First-principles data

At the r²SCAN on r²SCAN+rVV10 geometries level, a substrate-free ZrO₂ film 8 cation layers thick, cut parallel to the (112) plane of the tetragonal P42/nmc crystal (indexing cell 3.6 Å × 3.6 Å × 5.2 Å, NH₃ uptake of 3 per 37 Å² per side) (remark: not checked against measurements; the bare film is only metastable; it may have no barrier to the lower form; only metastable) shows a ΔE per adsorbed NH₃ with respect to the clean film (negative when adsorption is favored) of -0.982 eV.

According to LDA on r²SCAN+rVV10 geometries, a Pca2_1 Hf₀.₅Zr₀.₅O₂ (101) slab in vacuum (12 cation layers) (polarization along the c axis, alternating Hf/Zr layers, per 37 Å² surface cell: 3 adsorbed H₂O per side, 1 H⁺ moved from the positive to the negative side) (remark: not checked against measurements; the bare film is only metastable) has an energy change per cell on H₂O uptake, relative to the bare film (negative if favourable) of -12.009 eV.

At the HSE06 on r²SCAN+rVV10 geometries level, a Pca2_1 HfO₂ (011) slab in vacuum (8 cation layers) (polarization along c, 1 Cl⁻ adsorbed on the positive surface and 1 H⁺ on the negative surface per 37 Å² cell) (remark: not checked against measurements; the bare film is only metastable) shows a reaction energy ΔE per +/− charge pair deposited on the surfaces of the adsorbate-free slab, with HCl as reactant (negative if downhill) of -3.158 eV.